First-principles data

r2SCAN predicts that MgCd2O3 [Cc] has an RMS atomic displacement (O, a axis, 298 K) of 0.100 Å, a u_rms(O) along b at 298 K of 0.098 Å and an rms thermal displacement of O atoms parallel to c at 298 K of 0.102 Å. r2SCAN predicts that ZnSc2GeO6 [R3] has an rms thermal displacement of O atoms parallel to c at 298 K of 0.078 Å and a u_rms of O perpendicular to c at 298 K of 0.072 Å. r²SCAN+rVV10 predicts that Ag2TeSeS2 [Cc] has an RMS atomic displacement (Ag, a axis, 298 K) of 0.190 Å, a u_rms(Ag) along b at 298 K of 0.187 Å, an rms thermal displacement of Ag atoms parallel to c at 298 K of 0.210 Å, an RMS atomic displacement (Te, a axis, 298 K) of 0.131 Å, a u_rms(Te) along b at 298 K of 0.121 Å and an rms thermal displacement of Te atoms parallel to c at 298 K of 0.137 Å. r2SCAN gives BaGa2SiS6 [P1] an RMS atomic displacement (Si, a axis, 298 K) of 0.092 Å, a u_rms(Si) along b at 298 K of 0.092 Å, an rms thermal displacement of Si atoms parallel to c at 298 K of 0.099 Å, an RMS atomic displacement (S, a axis, 298 K) of 0.110 Å, a u_rms(S) along b at 298 K of 0.106 Å and an rms thermal displacement of S atoms parallel to c at 298 K of 0.107 Å. r²SCAN+U gives Mg2FeIrO6 [R3] an rms thermal displacement of Mg atoms parallel to c at 298 K of 0.075 Å, a u_rms of Mg perpendicular to c at 298 K of 0.070 Å, an rms thermal displacement of Fe atoms parallel to c at 298 K of 0.066 Å, a u_rms of Fe perpendicular to c at 298 K of 0.064 Å, an rms thermal displacement of Ir atoms parallel to c at 298 K of 0.052 Å and a u_rms of Ir perpendicular to c at 298 K of 0.050 Å. r²SCAN+rVV10 gives NaLiPb2Br6 [R3] an rms thermal displacement of Br atoms parallel to c at 298 K of 0.184 Å and a u_rms of Br perpendicular to c at 298 K of 0.175 Å. r²SCAN+rVV10 predicts that BaTaNbS6 [P3] has an rms thermal displacement of Ba atoms parallel to c at 298 K of 0.163 Å, a u_rms of Ba perpendicular to c at 298 K of 0.136 Å, an rms thermal displacement of Ta atoms parallel to c at 298 K of 0.163 Å, a u_rms of Ta perpendicular to c at 298 K of 0.098 Å, an rms thermal displacement of Nb atoms parallel to c at 298 K of 0.136 Å and a u_rms of Nb perpendicular to c at 298 K of 0.100 Å. r²SCAN+U gives BaV(PO4)2 [C2/m] an RMS atomic displacement (Ba, a axis, 298 K) of 0.107 Å, a u_rms(Ba) along b at 298 K of 0.113 Å, an rms thermal displacement of Ba atoms parallel to c at 298 K of 0.081 Å, an RMS atomic displacement (V, a axis, 298 K) of 0.069 Å, a u_rms(V) along b at 298 K of 0.063 Å and an rms thermal displacement of V atoms parallel to c at 298 K of 0.074 Å. r²SCAN+rVV10 gives Ga2TeSeS [Cc] an RMS atomic displacement (Se, a axis, 298 K) of 0.140 Å, a u_rms(Se) along b at 298 K of 0.129 Å, an rms thermal displacement of Se atoms parallel to c at 298 K of 0.167 Å, an RMS atomic displacement (S, a axis, 298 K) of 0.102 Å, a u_rms(S) along b at 298 K of 0.120 Å and an rms thermal displacement of S atoms parallel to c at 298 K of 0.097 Å. r²SCAN+rVV10 predicts that GaSe2 [P1] has an RMS atomic displacement (Ga, a axis, 298 K) of 0.114 Å, a u_rms(Ga) along b at 298 K of 0.116 Å, an rms thermal displacement of Ga atoms parallel to c at 298 K of 0.118 Å, an RMS atomic displacement (Se, a axis, 298 K) of 0.120 Å, a u_rms(Se) along b at 298 K of 0.121 Å and an rms thermal displacement of Se atoms parallel to c at 298 K of 0.114 Å. r2SCAN gives RbGeIO6 [P312] an rms thermal displacement of Rb atoms parallel to c at 298 K of 0.104 Å, a u_rms of Rb perpendicular to c at 298 K of 0.143 Å, an rms thermal displacement of Ge atoms parallel to c at 298 K of 0.099 Å, a u_rms of Ge perpendicular to c at 298 K of 0.066 Å, an rms thermal displacement of I atoms parallel to c at 298 K of 0.091 Å and a u_rms of I perpendicular to c at 298 K of 0.062 Å. r2SCAN gives orthorhombic Y2Mo3O12 [Pbcn] an RMS atomic displacement (O, a axis, 298 K) of 0.182 Å, a u_rms(O) along b at 298 K of 0.185 Å and an rms thermal displacement of O atoms parallel to c at 298 K of 0.178 Å.